DFT results

r2SCAN+rVV10 gives K2Al2Sb2O7 (#164) a K0 of 54 GPa. r²SCAN gives the hafnium beryllium oxide Hf2Be4O (#187) a K0 of 143 GPa.